Simulation summary

- Me-amd adsorbed on Ru(10-15), Me-amd: N,N'-dimethylacetamidinate: RPBE//rev-vdW-DF2 (remark: the same calculation in rev-vdW-DF2 missed its lab check) formation energy (against CH4(g), NH3(g) and H2(g)) 4.03 eV
- Al(CH3)(ads) on Mo(110): r²SCAN+rVV10//rev-vdW-DF2 (remark: the same calculation in rev-vdW-DF2 missed its lab check) formation energy (against Al(s), CH4(g) and H2(g)) -0.65 eV
- nitrogen substituting for oxygen in amorphous InGaZnO4 generated with a cooling rate of 270 K/ps, fourfold-coordinated O site, originally 1.83 Å from Ga, 2.02 Å from Zn, 2.14 and 2.21 Å from two In, Fermi level at the bottom of the conduction band, ½N2 and ½O2 as references: DD-PBE0 (remark: a learned potential made the glass; not checked against measurements, and a related check on crystals missed; a single hole may be bound too weakly; one site in one model) formation energy (charge 0) 5.11 eV
- CH2CHC(ads) on Rh(211): r²SCAN+rVV10//rev-vdW-DF2 (remark: the same calculation in rev-vdW-DF2 missed its lab check; the slab's lower magnetic state isn't used) formation energy (against CH4(g) and H2(g)) 2.26 eV
- an O vacancy near the interface of monoclinic HfO2(001) on amorphous SiO2, 6.2 Å into the amorphous SiO2 from interface 1, at a site bonded to 2 Si, Fermi level at the VBM of monoclinic HfO2, against O2 molecules: r²SCAN (remark: one site in one model; not checked against measurements) formation energy (charge +1) 4.56 eV, formation energy (charge 0) 5.08 eV
- Ir(cyclo[CCH2CH2CHCHCH2CH2CH])(acac) adsorbed on Ir(111), acac: acetylacetonate: r²SCAN+rVV10//rev-vdW-DF2 (remark: the same calculation in rev-vdW-DF2 missed its lab check) formation energy (against Ir(s), CH4(g), H2O(g) and H2(g)) 12.26 eV
- F interstitial in amorphous In-Ga-O (In:Ga = 1:5), fluoride site in the -1 state, F–cation distances 2.00 Å (Ga) and 2.22 Å (In), EF at the CB edge, ref. ½F2: HISS (remark: a learned potential made the glass; not checked against measurements; one site in one model) formation energy (charge -1) -3.93 eV
- substitutional chlorine impurity (Cl_O) in amorphous In-Ga-Zn-O of composition In:Ga:Zn = 10:1:1, site mean, EF set to the CBM, μ values = ½E(Cl2) and ½E(O2): r²SCAN (remark: a learned potential made the glass; not checked against measurements; the sites that gave a value needn't be typical; some sites trap no further electrons; some of its traps are shallow in r2SCAN, and may ionise in a larger cell) formation energy (charge -1) 3.02 eV